DFT results

Crystal & Symmetry & Case & Theory & Remark & Result \\
\hline
CHF₂CHF₂(g) + e⁻ → CHF₂⁻(g) + CHF₂(g) & - & parent molecule: 1,1,2,2-tetrafluoroethane & r²SCAN-D4//ωB97X-D3(BJ) & not checked against measurements & thermochemical threshold energy at 0 K 3.16 eV \\
C dangling bond (backed by three Si, a C adatom over a second-layer C) near the interface of SiO2 on the polar faces of 4H-SiC & - & depth 0.4 Å from interface 1 into amorphous SiO₂, 4H-SiC Si face (0001) & HISS & one site in one model; shallow levels aren't counted & stable charge with the Fermi level at the VBM of 4H-SiC 1 e; stable charge with the Fermi level at the CBM of 4H-SiC 0.00 e \\
gas-phase conversion of Rh(acac) into RhH(acac)(OH) by oxidative addition of H₂O & - & acac: acetylacetonate & transition-state theory with Eckart tunneling on ωB97M-V//ωB97X-D3(BJ) & this method missed its lab check on rates; a ground state's spin is unsure; needs a change of spin, so may be far slower; may be far slower at low pressure & log10 of the rate constant in cm³ molecule⁻¹ s⁻¹ (100 °C, singlet path, high-pressure limit) -15.6; log10 of the rate constant in cm³ molecule⁻¹ s⁻¹ (200 °C, singlet path, high-pressure limit) -15.3; log10 of the rate constant in cm³ molecule⁻¹ s⁻¹ (300 °C, singlet path, high-pressure limit) -15.1; log10 of the rate constant in cm³ molecule⁻¹ s⁻¹ (400 °C, singlet path, high-pressure limit) -14.9 \\
Sc-substituted polar orthorhombic ZrO₂ with Sc on 6.25% of cation sites and 1.56% of the O sites vacant to compensate it & - & at zero stress, one Zr₃₀Sc₂O₆₃ SQS realization, spatially uniform switching, roles of polar and spacer layers exchanged & r²SCAN+rVV10 & - & mean travel of the anions relative to the cations 0.537 Å; effective charge of an anion over its travel -1.97 e \\
a-InGaZnO₄ (low density, 5.53 g/cc) & - & O atom (bonded to 2 Ga; to 2 Ga and 1 Zn without the defect; 3.78 Å from the defect) at interstitial H (charge -1; as a hydroxyl; nearest metals Ga at 2.4 Å, In at 2.8 Å, In at 2.8 Å, Ga at 2.9 Å and Zn at 2.9 Å) & r2SCAN & such values missed their lab check; a learned potential made the glass; it may ionize in a larger cell; metals trap two of the electrons, and in HSE06 such forms are almost never as stable as charge +1; includes a lasting rearrangement of the glass & quadrupole coupling C_Q of ¹⁷O 5.70 MHz; field-gradient asymmetry η 0.73 \\
4H-SiC & - & Er on C's site, 4H polytype, quasi-cubic (k) C site, charge +2, 1 unpaired electron, Er relaxed off the site, no free-carrier scattering, 1e20 defects/cm³, averaged over directions & r²SCAN + T-matrix and Boltzmann transport & this method missed its lab check on dopants that give free carriers; the defect's scattering is probably a little low; leaves out scattering by the defect's spin or reorientation & reduction of the lattice thermal conductivity at 300 K 80 %; added thermal resistivity at 300 K 9.3 m K/kW \\
GaAl7N8 & Cm & Na on Ga's site, an ordered alloy & DD-RSH-CAM & - & emission width at 300 K (electron capture at charge -1) 0.60 eV \\
tetragonal P42/nmc Hf₀.₅Zr₀.₅O₂ with Sn substituting 18.8% of the cations & - & 0 GPa, Hf₁₃Zr₁₃Sn₆O₆₄ quasirandom supercell, single configuration & HSE06 & not checked against measurements; the tetragonal cell is distorted, and is tetragonal only on average & mean optical permittivity 4.43 \\